{"compound": "Ta2SnSe6", "space_group": "C2/m", "system": "sheet, 2 layers", "method": "LDA", "WF [eV]": 5.59}
{"compound": "L12 Ni3Fe", "space_group": "Pm-3m", "system": "(111) surface, 4.1 Å film", "method": "LDA", "WF [eV]": 5.03}
{"compound": "hcp Pd(10-10) slab", "space_group": "P6_3/mmc", "system": "thickness t = 11.8 Å", "method": "PBEsol", "WF [eV]": 5.33, "experiment": "Pd (Fm-3m): work function = 4.99 eV (Richardson value, thermionic emission)"}
{"compound": "RuRhCoAl3(010) slab", "space_group": "Amm2", "system": "thickness t = 8.3 Å", "method": "r2SCAN", "WF [eV]": 4.79}